Computed values

With PET-OMat-S (machine-learned potential), we obtain for YCuRh2C (P4/mmm) (remark: without LO-TO splitting) a highest-frequency Γ mode without LO–TO splitting of 439 cm⁻¹.
Calculations on Cu2PS4 (I-42m) (+1.2% biaxial strain in the (001) plane) with r2SCAN (remark: without LO-TO splitting) yield a highest-frequency Γ mode without LO–TO splitting of 521 cm⁻¹.
With PBEsol, we obtain for ordered Mg0.5Hg0.5S (R3m) (at 2 GPa) (remark: without LO-TO splitting) a highest-frequency Γ mode without LO–TO splitting of 350 cm⁻¹.
With PET-MAD-S 1.6 (machine-learned potential), we obtain for Au2ZnSnS3Te (Cm) (on the lattice of Au2CdSnS3Te) (remark: without LO-TO splitting) a highest-frequency Γ mode without LO–TO splitting of 325 cm⁻¹.
With r2SCAN, we obtain for Re2GaC (P63/mmc) (remark: without LO-TO splitting) a highest-frequency Γ mode without LO–TO splitting of 664 cm⁻¹.
With r2SCAN, we obtain for ordered Hg0.25Cd0.75S0.25Te0.75 (Amm2) (remark: without LO-TO splitting) a highest-frequency Γ mode without LO–TO splitting of 245 cm⁻¹.
With PBEsol, we obtain for AgIn2NiBiSb (C2) (remark: without LO-TO splitting) a highest-frequency Γ mode without LO–TO splitting of 162 cm⁻¹.
Calculations on ordered TiS0.5Se1.5 (P-3m1) with r²SCAN+rVV10 (remark: without LO-TO splitting) yield a highest-frequency Γ mode without LO–TO splitting of 362 cm⁻¹.
Calculations on HfTaN2 (P-3m1) with PET-OMAD-S (machine-learned potential) (remark: without LO-TO splitting) yield a highest-frequency Γ mode without LO–TO splitting of 493 cm⁻¹.
With HSE06, we obtain for ScCoFeGe2 (I-4m2) (remark: without LO-TO splitting) a highest-frequency Γ mode without LO–TO splitting of 362 cm⁻¹.
Calculations on CoPt8 (I4/mmm) (-0.75% biaxial strain in the (001) plane) with SevenNet-0 (machine-learned potential) (remark: without LO-TO splitting) yield a highest-frequency Γ mode without LO–TO splitting of 153 cm⁻¹.
With PET-MAD-S 1.6+D3(BJ) (machine-learned potential), we obtain for Rh3P3I5F (P31m) (remark: without LO-TO splitting) a highest-frequency Γ mode without LO–TO splitting of 430 cm⁻¹.
Calculations on Zn2GaPN4 (I-4) (+2% biaxial strain in the (001) plane) with PET-MAD-S 1.6 (machine-learned potential) (remark: without LO-TO splitting) yield a highest-frequency Γ mode without LO–TO splitting of 852 cm⁻¹.
With PET-OMat-S (machine-learned potential), we obtain for LiYS2 (R3m) (remark: without LO-TO splitting) a highest-frequency Γ mode without LO–TO splitting of 315 cm⁻¹.
With HISS, we obtain for BaGa2Se2Te2 (Cccm) (remark: without LO-TO splitting) a highest-frequency Γ mode without LO–TO splitting of 277 cm⁻¹.
Calculations on Cs2NaInH6 (Fm-3m) with PBEsol+D3(BJ)-ATM (remark: without LO-TO splitting) yield a highest-frequency Γ mode without LO–TO splitting of 1373 cm⁻¹.